DFT (PBEsol) predicts that cubic Eu2FeH6 in Fm-3m, no. 225 (-1% biaxial strain in the (001) plane) has a min. optical phonon freq. at Γ (imag. as negative) of 108.8 cm-1.
HSE06 hybrid DFT predicts that cubic KN2P in Fd-3m, no. 227 has a calculated Eg^dir of 3.918 eV.
r2SCAN meta-GGA predicts that trigonal C8Si5Ti3 in P3m1, no. 156 has an average volume per atom of 11.4 Å³ per atom.
r2SCAN meta-GGA predicts that RuCuP in F-43m has a formation energy of -0.29 eV atom⁻¹.